formula; system; method; remark; E_slab+ads − E_slab − E_ads,free [eV]
N₂O on alpha-cristobalite SiO₂(101) bearing 4.9 surface Si-CH₃ groups per nm²; molecular adsorption, coverage 0.61 nm⁻²; RPBE-D3//r²SCAN+rVV10; "not checked against measurements; at best metastable, as a reacted form is lower in r2SCAN+rVV10"; -0.22